DFT results

We ran MACE-MPA-0 (machine-learned potential) on monoclinic Al4Au4VNb3 [C2/m] and found that its ΔEf is -0.29 eV atom⁻¹. When tetragonal ZnVSc2 [P4/mmm] is calculated with optB86b-vdW (remark: not the ground state; doubtful: it includes the strain energy of another functional's geometry), the ΔEf is -0.01 eV atom⁻¹. When tetragonal ordered ZnSn0.5Si0.5N2 [I-4] is calculated with BLYP, the ΔEf is -0.44 eV atom⁻¹. When rhombohedral nickel stannate (NiSnO3) [R-3] is calculated with optPBE-vdW, the ΔEf is -1.37 eV atom⁻¹. When rhombohedral V2CSe2 [R-3m] is calculated with HSE06+D3(BJ), the ΔEf is -0.76 eV atom⁻¹. When rhombohedral SnCuSbTe [R3m] is calculated with GGA-PBEsol, the ΔEf is -0.03 eV atom⁻¹. We ran HSE06+D3(BJ) on Hf3S3SeTe2 [P31m] and found that its ΔEf is -1.51 eV atom⁻¹. We ran GGA-PBEsol on orthorhombic AgPSnS4 [Imma] and found that its ΔEf is -0.20 eV atom⁻¹. When rhombohedral InZr2C [R3m] is calculated with mBEEF, the ΔEf is -0.81 eV atom⁻¹. When SnHgZn3S3Te2 [Cm] is calculated with r2SCAN meta-GGA, the ΔEf is -0.49 eV atom⁻¹. We ran PET-OMAD-S (machine-learned potential) on InGaBAlAs4 [Pm] and found that its ΔEf is -0.07 eV atom⁻¹. When Cd2Hg3S2Te3 [R3m] is calculated with r2SCAN+rVV10, the ΔEf is -0.35 eV atom⁻¹.